{"formula": "Al3BO6", "sg": "P2_1", "xc": "r²SCAN", "magnetic moment [μ_B/atom]": 0.00}